First-principles data

DFT (r2SCAN) predicts that the (100) surface plane of Y4ZnGa3 in Imm2 (9.9 Å thick) has a specific surface energy of 1.29 J/m^2.
HISS gives the (100) surface plane of ZrGa2Al in I-4m2 (3.9 Å thick) (remark: doubtful: it includes the strain energy of another functional's geometry) a specific surface energy of 1.74 J/m^2.
r2SCAN+rVV10 predicts that the (11-20) surface plane of Mg2Zn3S4Te in R3m (7.9 Å thick) (remark: doubtful: it includes the strain energy of another functional's geometry) has a specific surface energy of 0.45 J/m^2.
hybrid DFT (HSE06) gives the (110) surface plane of TaMn in Pm-3m (8.6 Å thick) (remark: doubtful: it includes the strain energy of another functional's geometry) a specific surface energy of 2.44 J/m^2.